The (10-11) surface of barium chromium uranium sulfide (Ba4Cr2US9) (space group P321, #150) (outermost layer BaS, subsurface BaS and Cr and, on the other side, outermost layer BaS, subsurface Cr) was studied in r2SCAN+rVV10, where its surface energy averaged over both terminations equals 0.93 J/m² and its mean surface stress (fxx + fyy)/2 (tension positive) equals 0.2 N/m. Within r²SCAN, the LaMo6Se4S4 (001) surface (space group P1, #1) (outermost layer half a layer of La, subsurface Se and MoS and, on the other side, outermost layer half a layer of La, subsurface Se and MoSeS) is found to have a surface energy averaged over both terminations of 0.63 J/m² and a mean surface stress (fxx + fyy)/2 (tension positive) of -1.7 N/m. The (0001) surface of strontium chromium titanium oxide (Sr3CrTi2O9) (space group P-3m1, #164) (outermost layer O (out of SrO3), subsurface Ti, SrO3 and Ti and, on the other side, outermost layer SrO2 (out of SrO3), subsurface Cr) was studied in r²SCAN, where its surface energy averaged over both terminations equals 1.51 J/m² and its mean surface stress (fxx + fyy)/2 (tension positive) equals -1.8 N/m. Within r²SCAN, the intermetallic LaAg8Al4 (101) surface (space group I4/mmm, #139) (outermost layer LaAg2Al2, subsurface Ag and, on the other side, outermost layer Ag, subsurface Ag and Ag2Al2) is found to have a surface energy averaged over both terminations of 1.10 J/m² and a mean surface stress (fxx + fyy)/2 (tension positive) of 0.9 N/m. Within r²SCAN, the intermetallic MgHfZrPd (100) surface (space group P4mm, #99) (outermost layer MgHf, subsurface ZrPd and, on the other side, outermost layer ZrPd, subsurface MgHf) is found to have a surface energy averaged over both terminations of 1.82 J/m² and a mean surface stress (fxx + fyy)/2 (tension positive) of 1.9 N/m. the intermetallic CoIn3 (111) surface (space group P4_2/mnm, #136) (outermost layer In, subsurface 2 In and, on the other side, outermost layer 2 In, subsurface Co) was studied in r²SCAN, where its surface energy averaged over both terminations equals 0.81 J/m² and its mean surface stress (fxx + fyy)/2 (tension positive) equals 1.8 N/m. the intermetallic ZrMn6Sn6 (0001) surface (space group P6/mmm, #191) (outermost layer 2 Sn, subsurface Sn and, on the other side, outermost layer Sn, subsurface 3 Mn) was studied in r²SCAN, where its surface energy averaged over both terminations equals 0.82 J/m² and its mean surface stress (fxx + fyy)/2 (tension positive) equals 1.2 N/m. Within r2SCAN+rVV10, the (10-11) surface of strontium arsenide (SrAs) (space group P-62m, #189) (outermost layer Sr, subsurface As and, on the other side, outermost layer As, subsurface Sr) is found to have a surface energy averaged over both terminations of 0.89 J/m² and a mean surface stress (fxx + fyy)/2 (tension positive) of 0.4 N/m. The (001) surface of MgZnSi2As4 (space group I-4) (ending in half a plane of As over ZnSi and, on the other side, ending in half a plane of As over MgSi) was studied in r²SCAN, where its surface energy averaged over both terminations equals 0.99 J/m², its occupied surface-state energy relative to the VBM equals 0.28 eV, its energy separation of unfilled surface states below the conduction-band bottom equals 0.53 eV and its mean surface stress (fxx + fyy)/2 (tension positive) equals 1.2 N/m. the Nb6SbTe (110) surface (space group Pm-3, #200) (outermost layer half a layer of SbTe, subsurface 2 Nb) was studied in r²SCAN, where its surface energy averaged over both terminations equals 1.90 J/m² and its mean surface stress (fxx + fyy)/2 (tension positive) equals 2.8 N/m. The (11-28) surface of La2PdSb2 (space group P63mc) (ending in La2PdSb2 over La2PdSb2) was studied in r2SCAN+rVV10, where its surface energy averaged over both terminations equals 1.04 J/m² and its mean surface stress (fxx + fyy)/2 (tension positive) equals 0.6 N/m. Within r²SCAN, the Ba3Ga10GeO20 (110) surface (space group C2/m, #12) (outermost layer O, subsurface BaGa2O2 and, on the other side, outermost layer O, subsurface Ga and O) is found to have a surface energy averaged over both terminations of 1.45 J/m², an occupied surface-state energy relative to the VBM of 0.79 eV and a mean surface stress (fxx + fyy)/2 (tension positive) of -0.2 N/m. The (10-11) surface of hafnium silicide (Hf5Si3) (space group P6_3/mcm, #193) (outermost layer 2 Hf, subsurface Si and, on the other side, outermost layer Si, subsurface Hf) was studied in r²SCAN, where its surface energy averaged over both terminations equals 2.24 J/m² and its mean surface stress (fxx + fyy)/2 (tension positive) equals 1.9 N/m. Within r²SCAN, the intermetallic U2Co2Al (100) surface (space group P4/mbm, #127) (outermost layer Al, subsurface Co and, on the other side, outermost layer Co, subsurface U) is found to have a surface energy averaged over both terminations of 1.69 J/m² and a mean surface stress (fxx + fyy)/2 (tension positive) of 1.8 N/m. The (111) surface of Ti3InN (space group Pm-3m) (ending in Ti3In over N and, on the other side, ending in N over Ti3In) was studied in r²SCAN, where its surface energy averaged over both terminations equals 1.87 J/m² and its mean surface stress (fxx + fyy)/2 (tension positive) equals 1.1 N/m. Within r²SCAN, the hafnium diphosphide (001) surface (space group Pnma, #62) (outermost layer P, subsurface P and, on the other side, outermost layer P, subsurface Hf) is found to have a surface energy averaged over both terminations of 1.39 J/m² and a mean surface stress (fxx + fyy)/2 (tension positive) of 1.3 N/m. Within r²SCAN, the intermetallic Sc2RhCuGa4 (100) surface (space group Amm2, #38) (outermost layer ScCu, subsurface Ga and, on the other side, outermost layer Ga, subsurface Ga and ScRh) is found to have a surface energy averaged over both terminations of 1.65 J/m² and a mean surface stress (fxx + fyy)/2 (tension positive) of 0.6 N/m. The (101) surface of magnesium cadmium zinc sulfide (Mg2CdZnS4) (space group I-42m, #121) (outermost layer half a layer of S, subsurface Cd and, on the other side, outermost layer half a layer of S, subsurface Mg) was studied in r²SCAN, where its surface energy averaged over both terminations equals 0.77 J/m², its occupied surface-state energy relative to the VBM equals 0.23 eV and its mean surface stress (fxx + fyy)/2 (tension positive) equals 0.2 N/m. The (0001) surface of Fe3SnGe (space group R-3m) (ending in Fe3Ge over Fe3Ge and, on the other side, ending in 2 Sn over Fe3Ge) was studied in r²SCAN, where its surface energy averaged over both terminations equals 0.97 J/m² and its mean surface stress (fxx + fyy)/2 (tension positive) equals 2.3 N/m. Within r²SCAN, the Ag2Ga2Se3S (110) surface (space group C2, #5) (outermost layer Ag, subsurface Se and, on the other side, outermost layer Se, subsurface Ga and Se) is found to have a surface energy averaged over both terminations of 0.37 J/m² and a mean surface stress (fxx + fyy)/2 (tension positive) of 0.0 N/m. The (001) surface of magnesium platinum niobium oxide (MgPtNbO6) (space group P4_2nm, #102) (outermost layer MgO2, subsurface NbO2 and, on the other side, outermost layer PtO2, subsurface NbO2) was studied in r²SCAN, where its surface energy averaged over both terminations equals 1.73 J/m² and its mean surface stress (fxx + fyy)/2 (tension positive) equals -0.2 N/m. Within r2SCAN+rVV10, the Cu2ZnSnTeSe3 (001) surface (space group Cm, #8) (outermost layer half a layer of Cu, subsurface TeSe and, on the other side, outermost layer half a layer of Cu, subsurface 2 Se) is found to have a surface energy averaged over both terminations of 0.46 J/m² and a mean surface stress (fxx + fyy)/2 (tension positive) of 0.1 N/m. the intermetallic Mg13Ir3 (10-11) surface (space group R-3c, #167) (outermost layer half a layer of Mg, subsurface Mg, Ir, 3 Mg, Ir, Mg, 2 Mg, Mg, Mg2Ir, Mg and 2 Mg and, on the other side, outermost layer half a layer of Mg, subsurface Mg, Mg2Ir, Mg, 2 Mg, Mg, Ir, 3 Mg, Ir, Mg and 2 Mg) was studied in r²SCAN, where its surface energy averaged over both terminations equals 1.09 J/m² and its mean surface stress (fxx + fyy)/2 (tension positive) equals 0.8 N/m. Within r²SCAN, the Cu3AsSe3S (20-1) surface (space group Cm, #8) (outermost layer Cu2SeS, subsurface AsSe2 and, on the other side, outermost layer Cu, subsurface AsSe2) is found to have a surface energy averaged over both terminations of 0.31 J/m² and a mean surface stress (fxx + fyy)/2 (tension positive) of 0.7 N/m. The (10-10) surface of TiNiGa (space group P-62m) (ending in TiNiGa over Ga and, on the other side, ending in Ga over Ni) was studied in r²SCAN, where its surface energy averaged over both terminations equals 2.19 J/m² and its mean surface stress (fxx + fyy)/2 (tension positive) equals 2.0 N/m. The (0001) surface of zirconium ruthenium telluride (Zr6RuTe2) (space group P-62m, #189) (outermost layer Zr3Ru, subsurface Zr3Te2 and, on the other side, outermost layer Zr3Te2, subsurface Zr3Ru) was studied in r²SCAN, where its surface energy averaged over both terminations equals 1.57 J/m² and its mean surface stress (fxx + fyy)/2 (tension positive) equals 0.9 N/m. The (001) surface of SrAuSi3 (space group I4mm) (ending in half a plane of Sr over Si and, on the other side, ending in half a plane of Sr over Au) was studied in r²SCAN, where its surface energy averaged over both terminations equals 1.09 J/m² and its mean surface stress (fxx + fyy)/2 (tension positive) equals 0.0 N/m. The (101) surface of silver copper indium telluride (AgCuIn2Te4) (space group I-4, #82) (outermost layer Te, subsurface In and Te and, on the other side, outermost layer Cu, subsurface Te and Ag) was studied in r2SCAN+rVV10, where its surface energy averaged over both terminations equals 0.46 J/m² and its mean surface stress (fxx + fyy)/2 (tension positive) equals 0.3 N/m. Within r²SCAN, the intermetallic Ti3Ni4 (11-20) surface (space group R-3, #148) (outermost layer 2 Ni, subsurface Ti and, on the other side, outermost layer Ti, subsurface Ni) is found to have a surface energy averaged over both terminations of 2.15 J/m² and a mean surface stress (fxx + fyy)/2 (tension positive) of 1.7 N/m. Within r²SCAN, the intermetallic MgHfPt6 (100) surface (space group P4/mmm, #123) (outermost layer MgHfPt2, subsurface 4 Pt and, on the other side, outermost layer 4 Pt, subsurface MgHfPt2) is found to have a surface energy averaged over both terminations of 2.24 J/m² and a mean surface stress (fxx + fyy)/2 (tension positive) of 1.9 N/m. the intermetallic ScAgInSn (001) surface (space group Pmmm, #47) (outermost layer ScSn, subsurface AgIn and, on the other side, outermost layer AgIn, subsurface ScSn) was studied in r²SCAN, where its surface energy averaged over both terminations equals 0.82 J/m² and its mean surface stress (fxx + fyy)/2 (tension positive) equals 1.9 N/m. Within r2SCAN+U, the (110) surface of hafnium vanadium oxide (HfV3O9) (space group Cc, #9) (outermost layer O, subsurface O, O and HfVO and, on the other side, outermost layer V, subsurface O) is found to have a surface energy averaged over both terminations of 0.70 J/m² and a mean surface stress (fxx + fyy)/2 (tension positive) of 0.1 N/m.